Relaxed structures from a DFT study of these cases, among others:
- the reaction 1/2 O2(g) → O(surface) on Ge(111), with one H on each top Ge atom, after adsorbing 0.8 O per nm²
- the reaction O(g) → O(surface) on Ge(111), with one H on each top Ge atom, after adsorbing 0.8 O per nm²
- the reaction H2O(g) → O(surface) + H2(g) on Ge(111), with one H on each top Ge atom, after adsorbing 0.8 O per nm²
- the removal of one surface atom as Ge(g) on Ge(111), with one H on each top Ge atom, after adsorbing 0.8 O per nm²
- the removal of one surface atom as GeO(g) on Ge(111), with one H on each top Ge atom, after adsorbing 0.8 O per nm²
- the reaction 1/2 O2(g) → O(surface) on Ge(111), with one H on each top Ge atom, after adsorbing 1.6 O per nm²
- the reaction O(g) → O(surface) on Ge(111), with one H on each top Ge atom, after adsorbing 1.6 O per nm²
- the reaction H2O(g) → O(surface) + H2(g) on Ge(111), with one H on each top Ge atom, after adsorbing 1.6 O per nm²

They can include metastable forms and reference structures, such as a clean host or a free molecule. Learned potentials proposed many of the starting structures, and made any amorphous part.

The surface at one coverage (Ge54H18O), relaxed in r2SCAN+rVV10 with the first 27 atoms held:
73
Lattice="11.9997 0 0 -5.9999 10.3921 0 0 0 30" pbc="T T F"
H 0 0 2
H 4 0 2
H 8 0 2
H -2 3.464 2
H 2 3.464 2
H 6 3.464 2
H -4 6.928 2
H 0 6.928 2
H 4 6.928 2
Ge 0 0 3.541
Ge 4 0 3.541
Ge 8 0 3.541
Ge -2 3.464 3.541
Ge 2 3.464 3.541
Ge 6 3.464 3.541
Ge -4 6.928 3.541
Ge 0 6.928 3.541
Ge 4 6.928 3.541
Ge 0 2.309 4.358
Ge 4 2.309 4.358
Ge 8 2.309 4.358
Ge -2 5.773 4.358
Ge 2 5.773 4.358
Ge 6 5.773 4.358
Ge -4 9.237 4.358
Ge 0 9.237 4.358
Ge 4 9.237 4.358
Ge 0 2.309 6.795
Ge 4 2.308 6.795
Ge 8 2.308 6.795
Ge -1.997 5.774 6.793
Ge 1.998 5.774 6.793
Ge 6 5.774 6.793
Ge -3.999 9.238 6.794
Ge 0 9.235 6.793
Ge 3.999 9.238 6.794
Ge 2 1.155 7.613
Ge 6 1.153 7.61
Ge 10 1.155 7.613
Ge 0 4.617 7.612
Ge 3.999 4.62 7.606
Ge 8.001 4.619 7.607
Ge -2 8.082 7.613
Ge 2.001 8.082 7.613
Ge 6 8.083 7.609
Ge 3.991 4.62 10.047
Ge 8.009 4.62 10.048
Ge 6 8.084 10.047
Ge 6 1.131 10.051
Ge 2.002 1.154 10.053
Ge 9.999 1.155 10.053
Ge 0 4.616 10.051
Ge -1.998 8.084 10.053
Ge 1.999 8.084 10.053
Ge 0 0 10.833
Ge 5.999 3.445 10.802
Ge -1.997 3.463 10.838
Ge 1.997 3.463 10.837
Ge -3.999 6.929 10.828
Ge 0 6.925 10.834
Ge 4 6.929 10.828
Ge -2.004 10.389 10.843
Ge 2.005 10.389 10.843
H -1.994 3.466 12.378
H 1.995 3.466 12.378
H 0 6.925 12.375
H 4.005 6.928 12.371
H 7.996 6.928 12.372
H -2.003 10.384 12.382
H 2.004 10.384 12.382
H 6 10.388 12.374
O 5.999 3.297 12.601
H 5.976 4.156 13.033

The surface at one coverage (Ge54H18O2), relaxed in r2SCAN+rVV10 with the first 27 atoms held:
74
Lattice="11.9997 0 0 -5.9999 10.3921 0 0 0 30" pbc="T T F"
H 0 0 2
H 4 0 2
H 8 0 2
H -2 3.464 2
H 2 3.464 2
H 6 3.464 2
H -4 6.928 2
H 0 6.928 2
H 4 6.928 2
Ge 0 0 3.541
Ge 4 0 3.541
Ge 8 0 3.541
Ge -2 3.464 3.541
Ge 2 3.464 3.541
Ge 6 3.464 3.541
Ge -4 6.928 3.541
Ge 0 6.928 3.541
Ge 4 6.928 3.541
Ge 0 2.309 4.358
Ge 4 2.309 4.358
Ge 8 2.309 4.358
Ge -2 5.773 4.358
Ge 2 5.773 4.358
Ge 6 5.773 4.358
Ge -4 9.237 4.358
Ge 0 9.237 4.358
Ge 4 9.237 4.358
Ge -0.004 2.309 6.79
Ge 4.012 2.315 6.789
Ge 8 2.311 6.793
Ge -2.005 5.773 6.793
Ge 2.001 5.774 6.796
Ge 5.995 5.777 6.802
Ge -4.001 9.223 6.789
Ge 0 9.237 6.795
Ge 4.001 9.239 6.797
Ge 2.009 1.149 7.556
Ge 6.004 1.154 7.614
Ge 9.998 1.156 7.614
Ge -0.002 4.62 7.603
Ge 3.994 4.618 7.632
Ge 7.996 4.62 7.615
Ge -1.998 8.08 7.615
Ge 2.001 8.083 7.612
Ge 5.996 8.087 7.635
Ge 2.029 1.125 9.975
Ge -0.016 4.619 10.044
Ge 6.007 1.152 10.054
Ge 10.001 1.158 10.057
Ge 4 4.617 10.086
Ge 7.996 4.621 10.054
Ge -2.001 8.081 10.056
Ge 2.003 8.085 10.051
Ge 6.002 8.08 10.088
Ge 0.031 0.02 10.817
Ge 8.005 0 10.84
Ge 1.978 3.41 10.781
Ge 6.006 3.458 10.846
Ge 9.99 3.465 10.838
Ge 0.003 6.928 10.829
Ge -1.992 10.391 10.83
Ge -3.994 6.923 10.851
Ge 3.994 6.931 10.854
H 3.974 0.017 12.368
H -2.006 3.475 12.378
H 6.023 3.452 12.386
H -3.978 6.91 12.391
H 0.006 6.921 12.372
H 3.976 6.935 12.395
H 1.997 10.389 12.38
O 0.122 0.054 12.612
O 1.868 3.085 12.564
H 0.56 0.866 12.902
H 1.787 3.889 13.086

The surface at one coverage (Ge54H18O3), relaxed in r2SCAN+rVV10 with the first 27 atoms held:
75
Lattice="11.9997 0 0 -5.9999 10.3921 0 0 0 30" pbc="T T F"
H 0 0 2
H 4 0 2
H 8 0 2
H -2 3.464 2
H 2 3.464 2
H 6 3.464 2
H -4 6.928 2
H 0 6.928 2
H 4 6.928 2
Ge 0 0 3.541
Ge 4 0 3.541
Ge 8 0 3.541
Ge -2 3.464 3.541
Ge 2 3.464 3.541
Ge 6 3.464 3.541
Ge -4 6.928 3.541
Ge 0 6.928 3.541
Ge 4 6.928 3.541
Ge 0 2.309 4.358
Ge 4 2.309 4.358
Ge 8 2.309 4.358
Ge -2 5.773 4.358
Ge 2 5.773 4.358
Ge 6 5.773 4.358
Ge -4 9.237 4.358
Ge 0 9.237 4.358
Ge 4 9.237 4.358
Ge -0.001 2.311 6.794
Ge 4.002 2.306 6.793
Ge 7.998 2.31 6.793
Ge -2.002 5.774 6.793
Ge 1.999 5.775 6.794
Ge 6.002 5.769 6.793
Ge -3.997 9.234 6.792
Ge -0.002 9.239 6.793
Ge 3.998 9.239 6.794
Ge 1.999 1.152 7.604
Ge 6.001 1.154 7.617
Ge 9.999 1.157 7.611
Ge -0.001 4.621 7.61
Ge 3.998 4.617 7.607
Ge 8.001 4.618 7.617
Ge -1.998 8.082 7.617
Ge 1.999 8.085 7.611
Ge 5.999 8.08 7.603
Ge 2.018 1.138 10.047
Ge 6.018 8.066 10.045
Ge 6.004 1.155 10.057
Ge 9.996 1.16 10.052
Ge -0.004 4.624 10.052
Ge 4.017 4.603 10.051
Ge 8.004 4.618 10.057
Ge -1.995 8.082 10.057
Ge 1.997 8.088 10.052
Ge 8.002 0.002 10.839
Ge 2.004 3.447 10.807
Ge -1.998 3.466 10.838
Ge 6.013 3.459 10.847
Ge -3.987 6.923 10.846
Ge 0.003 6.93 10.838
Ge 4.006 6.914 10.808
Ge -1.987 10.387 10.847
Ge 6.005 10.375 10.806
H 7.999 0.003 12.379
H -2.001 3.467 12.379
H 6.011 3.459 12.386
H -3.992 6.924 12.385
H -0.001 6.93 12.379
H -1.991 10.388 12.385
O 1.978 3.28 12.605
O 3.988 6.762 12.606
O 5.983 10.21 12.604
H 0.277 0.627 13.039
H 2.264 4.09 13.042
H 4.296 7.569 13.033

The surface at one coverage (Ge54H18O9), relaxed in r2SCAN+rVV10 with the first 27 atoms held:
81
Lattice="11.9997 0 0 -5.9999 10.3921 0 0 0 30" pbc="T T F"
H 0 0 2
H 4 0 2
H 8 0 2
H -2 3.464 2
H 2 3.464 2
H 6 3.464 2
H -4 6.928 2
H 0 6.928 2
H 4 6.928 2
Ge 0 0 3.541
Ge 4 0 3.541
Ge 8 0 3.541
Ge -2 3.464 3.541
Ge 2 3.464 3.541
Ge 6 3.464 3.541
Ge -4 6.928 3.541
Ge 0 6.928 3.541
Ge 4 6.928 3.541
Ge 0 2.309 4.358
Ge 4 2.309 4.358
Ge 8 2.309 4.358
Ge -2 5.773 4.358
Ge 2 5.773 4.358
Ge 6 5.773 4.358
Ge -4 9.237 4.358
Ge 0 9.237 4.358
Ge 4 9.237 4.358
Ge -0.002 2.311 6.789
Ge 3.998 2.311 6.789
Ge 7.998 2.311 6.789
Ge -2.001 5.775 6.789
Ge 1.999 5.775 6.789
Ge 5.998 5.775 6.789
Ge -4.001 9.239 6.788
Ge -0.001 9.239 6.789
Ge 3.998 9.239 6.789
Ge 1.998 1.155 7.6
Ge 5.998 1.156 7.6
Ge 9.998 1.156 7.603
Ge -0.001 4.62 7.6
Ge 3.998 4.62 7.602
Ge 7.998 4.62 7.6
Ge -2.001 8.084 7.601
Ge 1.999 8.084 7.601
Ge 5.998 8.084 7.6
Ge 1.998 1.142 10.04
Ge 5.997 1.143 10.041
Ge 9.997 1.143 10.045
Ge -0.001 4.607 10.041
Ge 3.999 4.607 10.043
Ge 7.999 4.607 10.041
Ge -2 8.071 10.042
Ge 2 8.071 10.043
Ge 5.999 8.071 10.041
Ge 1.999 3.442 10.806
Ge 6 3.443 10.807
Ge 9.999 3.444 10.807
Ge 0 6.907 10.807
Ge 4 6.907 10.807
Ge 7.999 6.907 10.806
Ge -2.003 10.371 10.806
Ge 1.996 10.371 10.807
Ge 5.998 10.371 10.807
O 1.998 3.258 12.594
O 6.002 3.261 12.595
O 10 3.27 12.596
O -0.001 6.725 12.595
O 4.001 6.728 12.595
O 7.998 6.726 12.595
O -2.007 10.192 12.595
O 1.99 10.19 12.595
O 5.999 10.188 12.595
H 0.005 0.652 13.041
H 3.987 0.657 13.038
H 7.978 0.654 13.04
H -1.988 4.128 13.037
H 2.005 4.114 13.041
H 6.018 4.117 13.04
H -3.988 7.582 13.039
H 0.015 7.581 13.04
H 4.02 7.585 13.039

The surface at one coverage (Ge54H18O18), relaxed in r2SCAN+rVV10 with the first 27 atoms held:
90
Lattice="11.9997 0 0 -5.9999 10.3921 0 0 0 30" pbc="T T F"
H 0 0 2
H 4 0 2
H 8 0 2
H -2 3.464 2
H 2 3.464 2
H 6 3.464 2
H -4 6.928 2
H 0 6.928 2
H 4 6.928 2
Ge 0 0 3.541
Ge 4 0 3.541
Ge 8 0 3.541
Ge -2 3.464 3.541
Ge 2 3.464 3.541
Ge 6 3.464 3.541
Ge -4 6.928 3.541
Ge 0 6.928 3.541
Ge 4 6.928 3.541
Ge 0 2.309 4.358
Ge 4 2.309 4.358
Ge 8 2.309 4.358
Ge -2 5.773 4.358
Ge 2 5.773 4.358
Ge 6 5.773 4.358
Ge -4 9.237 4.358
Ge 0 9.237 4.358
Ge 4 9.237 4.358
Ge 0.002 2.28 6.753
Ge 4.001 2.28 6.753
Ge 8.001 2.28 6.753
Ge -4 9.224 6.752
Ge 0 9.224 6.752
Ge 4 9.224 6.752
Ge -1.999 5.82 6.89
Ge 2 5.82 6.89
Ge 6 5.82 6.89
Ge 2.002 1.128 7.536
Ge 6.001 1.128 7.536
Ge 10.001 1.128 7.536
Ge 0.001 4.566 7.567
Ge 4.001 4.566 7.567
Ge 8.001 4.566 7.567
Ge -2 8.208 7.748
Ge 2 8.208 7.748
Ge 6 8.208 7.748
Ge 1.984 0.566 9.915
Ge 5.983 0.566 9.915
Ge 9.983 0.566 9.915
Ge -0.016 4.067 9.937
Ge 3.984 4.068 9.937
Ge 7.984 4.068 9.937
Ge -2.017 9.488 9.989
Ge 1.983 9.488 9.989
Ge 5.983 9.488 9.989
O -0.027 5.759 10.546
O 3.972 5.759 10.547
O 7.972 5.759 10.546
Ge 1.986 2.894 10.787
Ge 5.986 2.894 10.787
Ge 9.986 2.894 10.787
Ge 0.166 6.228 12.222
Ge 4.166 6.228 12.222
Ge 8.165 6.228 12.222
Ge -1.866 8.377 12.16
Ge 2.134 8.378 12.16
Ge 6.134 8.378 12.16
O -4.04 8.007 12.307
O -0.04 8.007 12.307
O 3.96 8.007 12.307
O -2.038 6.58 12.389
O 1.962 6.58 12.389
O 5.962 6.58 12.389
O 2.083 3.145 12.573
O 6.083 3.145 12.573
O 10.082 3.146 12.573
H 1.286 3.603 12.92
H 5.286 3.603 12.92
H 9.286 3.603 12.92
H -0.76 4.352 13.186
H 3.24 4.352 13.187
H 7.239 4.352 13.186
O 0.062 4.875 13.332
O 4.062 4.875 13.333
O 8.062 4.875 13.332
O -1.942 9.415 13.578
O 2.058 9.415 13.578
O 6.058 9.415 13.578
H -2.855 9.611 13.821
H 1.145 9.611 13.821
H 5.145 9.611 13.821

The surface at one coverage (Ge54H18O18), relaxed in r2SCAN+rVV10 with the first 27 atoms held:
90
Lattice="11.9997 0 0 -5.9999 10.3921 0 0 0 30" pbc="T T F"
H 0 0 2
H 4 0 2
H 8 0 2
H -2 3.464 2
H 2 3.464 2
H 6 3.464 2
H -4 6.928 2
H 0 6.928 2
H 4 6.928 2
Ge 0 0 3.541
Ge 4 0 3.541
Ge 8 0 3.541
Ge -2 3.464 3.541
Ge 2 3.464 3.541
Ge 6 3.464 3.541
Ge -4 6.928 3.541
Ge 0 6.928 3.541
Ge 4 6.928 3.541
Ge 0 2.309 4.358
Ge 4 2.309 4.358
Ge 8 2.309 4.358
Ge -2 5.773 4.358
Ge 2 5.773 4.358
Ge 6 5.773 4.358
Ge -4 9.237 4.358
Ge 0 9.237 4.358
Ge 4 9.237 4.358
Ge -4.025 9.193 6.748
Ge 0.007 9.235 6.746
Ge 3.998 9.245 6.732
Ge 3.99 2.243 6.824
Ge 0.008 2.303 6.811
Ge 7.978 2.285 6.786
Ge -1.984 5.825 6.844
Ge 2.03 5.814 6.827
Ge 5.984 5.811 6.858
Ge 8.01 4.616 7.502
Ge 1.968 1.074 7.603
Ge 6.002 1.113 7.639
Ge 9.996 1.154 7.552
Ge 0.02 4.636 7.579
Ge 4.007 4.565 7.601
Ge 5.961 8.149 7.716
Ge -1.997 8.161 7.683
Ge 2.013 8.161 7.667
Ge 10 0.315 9.806
Ge 1.955 0.175 9.883
Ge 6.003 0.299 9.946
Ge 8.066 4.371 9.868
Ge 2 9.243 9.925
Ge 3.685 4.566 10.018
Ge 0.447 4.699 9.965
Ge -1.987 9.233 9.961
Ge 5.911 9.167 10.038
O 2.091 5.376 10.25
O 6.624 3.462 10.358
O 9.53 3.541 10.434
O 8.112 5.972 10.636
O 0.544 3.074 10.658
O 3.491 3.014 10.869
O 4.781 5.606 10.895
O -0.525 5.824 10.904
Ge 1.962 2.159 11.217
Ge 9.632 2.062 11.43
Ge 6.449 2.113 11.52
H 2.139 6.243 11.673
Ge 2.625 8.444 12.14
O 8.06 1.883 12.235
Ge 5.09 8.37 12.231
Ge -2.163 8.635 12.308
Ge 8.208 6.08 12.39
O 2.142 6.756 12.516
Ge -0.778 5.939 12.644
Ge 5.162 5.984 12.601
H 5.52 2.475 12.663
O -3.686 7.8 12.738
O -1.246 2.263 12.785
O 1.857 1.967 12.97
O -2.371 5.256 13.013
O 6.779 5.347 13.048
O -0.838 7.666 12.973
H 0.94 2.149 13.237
H 1.968 9.305 13.219
O -2.071 10.152 13.188
H 3.102 0.264 13.267
H 5.695 9.294 13.29
H -1.609 2.919 13.398
O 0.32 5.034 13.637
H 4.253 5.225 13.555
H 1.175 5.498 13.598

The surface at one coverage (Ge54H18O27), relaxed in r2SCAN+rVV10 with the first 27 atoms held:
99
Lattice="11.9997 0 0 -5.9999 10.3921 0 0 0 30" pbc="T T F"
H 0 0 2
H 4 0 2
H 8 0 2
H -2 3.464 2
H 2 3.464 2
H 6 3.464 2
H -4 6.928 2
H 0 6.928 2
H 4 6.928 2
Ge 0 0 3.541
Ge 4 0 3.541
Ge 8 0 3.541
Ge -2 3.464 3.541
Ge 2 3.464 3.541
Ge 6 3.464 3.541
Ge -4 6.928 3.541
Ge 0 6.928 3.541
Ge 4 6.928 3.541
Ge 0 2.309 4.358
Ge 4 2.309 4.358
Ge 8 2.309 4.358
Ge -2 5.773 4.358
Ge 2 5.773 4.358
Ge 6 5.773 4.358
Ge -4 9.237 4.358
Ge 0 9.237 4.358
Ge 4 9.237 4.358
Ge -3.995 9.21 6.725
Ge -0.003 9.247 6.742
Ge 3.984 9.23 6.718
Ge 0.008 2.246 6.81
Ge 3.981 2.331 6.842
Ge 7.994 2.29 6.825
Ge -1.999 5.777 6.825
Ge 2.024 5.782 6.833
Ge 5.989 5.802 6.867
Ge -0.001 4.581 7.516
Ge 2.02 1.081 7.616
Ge 9.996 1.111 7.604
Ge 5.964 1.161 7.624
Ge 7.999 4.624 7.599
Ge -1.998 8.101 7.624
Ge 1.994 8.125 7.617
Ge 5.99 8.15 7.622
Ge 4.017 4.639 7.752
Ge 5.904 0.128 9.831
Ge 2.002 9.243 9.825
Ge 2.072 0.163 9.892
Ge 10.032 0.241 9.879
Ge 0.35 4.581 9.881
Ge -2.011 9.013 9.938
Ge 6.027 9.222 9.858
Ge 8.102 4.353 10.001
O 1.898 5.395 10.143
Ge 3.516 4.702 10.211
O 9.57 3.419 10.342
O 0.509 2.939 10.547
O 6.676 3.38 10.46
O -0.72 5.613 10.816
O 3.398 3.079 10.91
O 8.07 5.773 11.039
O 5.998 8.123 11.247
O 1.85 8.195 11.238
Ge 1.945 2.131 11.256
O 5.663 0.967 11.41
Ge 9.757 2.029 11.447
O 4.3 5.69 11.444
Ge 6.607 2.351 11.893
Ge -1.897 8.384 12.311
O 8.238 1.928 12.355
Ge -0.586 5.648 12.573
H 4.654 0.167 12.764
O -1.09 2.302 12.754
Ge 8.42 5.903 12.757
O 3.913 9.39 12.796
O -0.559 7.376 12.931
Ge 2.348 8.55 12.877
Ge 5.46 8.557 12.857
O 1.81 2.092 13.004
O -3.373 7.638 12.986
Ge 3.892 5.943 13.148
O 0.778 4.804 13.212
O -2.125 5.034 13.183
O -1.835 9.865 13.242
H 1.265 1.343 13.296
O 5.82 2.998 13.297
H 0.661 3.839 13.264
H 10.394 2.364 13.571
O 2.528 6.955 13.553
O -5.413 9.651 13.622
H 6.387 3.706 13.676
O 5.262 7.003 13.664
H -4.548 9.212 13.684
H 4.308 3.802 13.77
O 7.219 5.262 13.839
O 1.313 9.605 13.778
H 6.492 5.927 13.928
H 0.463 9.18 13.963
O 3.796 4.547 14.141

The surface at one coverage (Ge54H18O27), relaxed in r2SCAN+rVV10 with the first 27 atoms held:
99
Lattice="11.9997 0 0 -5.9999 10.3921 0 0 0 30" pbc="T T F"
H 0 0 2
H 4 0 2
H 8 0 2
H -2 3.464 2
H 2 3.464 2
H 6 3.464 2
H -4 6.928 2
H 0 6.928 2
H 4 6.928 2
Ge 0 0 3.541
Ge 4 0 3.541
Ge 8 0 3.541
Ge -2 3.464 3.541
Ge 2 3.464 3.541
Ge 6 3.464 3.541
Ge -4 6.928 3.541
Ge 0 6.928 3.541
Ge 4 6.928 3.541
Ge 0 2.309 4.358
Ge 4 2.309 4.358
Ge 8 2.309 4.358
Ge -2 5.773 4.358
Ge 2 5.773 4.358
Ge 6 5.773 4.358
Ge -4 9.237 4.358
Ge 0 9.237 4.358
Ge 4 9.237 4.358
Ge -0.009 9.219 6.73
Ge 3.992 9.216 6.722
Ge -0.012 2.285 6.83
Ge 3.992 2.295 6.837
Ge 8.004 2.26 6.793
Ge 2.021 5.786 6.807
Ge 6.018 5.788 6.836
Ge -4.009 9.241 6.767
Ge -1.999 5.814 6.851
Ge 5.996 1.112 7.58
Ge 9.993 1.096 7.614
Ge 0.004 4.627 7.56
Ge 4.032 4.627 7.627
Ge 8.014 4.577 7.559
Ge 1.992 8.116 7.609
Ge 5.978 8.112 7.638
Ge 1.987 1.146 7.667
Ge -1.996 8.145 7.702
Ge 1.956 9.184 9.84
Ge 2.004 0.081 9.883
Ge 9.966 0.234 9.897
Ge 5.999 0.277 9.854
Ge 0.439 4.771 9.928
Ge 5.941 9.166 9.884
Ge 8.034 4.343 9.954
Ge 3.647 4.716 10.043
Ge -1.939 9.18 10.006
O 2.046 5.459 10.233
O 9.477 3.462 10.49
O 0.543 3.147 10.631
O 6.559 3.552 10.58
O 8.103 5.976 10.641
O 3.444 3.057 10.655
O -0.636 5.796 10.86
O 4.621 5.695 11.139
O 1.802 8.108 11.258
O 5.84 8.206 11.386
O 1.879 0.889 11.479
Ge 6.452 2.004 11.465
Ge 9.624 2.006 11.509
Ge 1.964 2.618 11.525
O 8.028 1.838 12.28
Ge 8.205 6.148 12.39
Ge -2.07 8.687 12.411
Ge -0.822 5.917 12.602
O 5.302 1.968 12.787
O -1.213 2.32 12.783
Ge 5.128 5.617 12.81
O -3.61 7.844 12.776
Ge 2.029 8.714 12.884
Ge 5.154 8.7 12.921
O 3.613 9.538 12.864
O -2.4 5.279 13.009
O -0.762 7.631 12.978
O 6.829 5.37 13.1
H 11.052 1.51 13.245
H 5.112 2.83 13.224
O 2.073 3.224 13.155
H 4.377 0.409 13.273
O 0.866 9.929 13.325
H 7.325 0.389 13.421
H 1.327 3.848 13.36
O -2.241 10.065 13.447
H 3.494 4.037 13.496
O 0.434 5.201 13.575
O 4.759 7.138 13.642
H -4.919 9.718 13.644
O 4.413 4.327 13.731
H 1.042 5.938 13.833
O 6.131 9.837 13.798
O 2.042 7.352 13.997
H 2.977 7.127 14.169
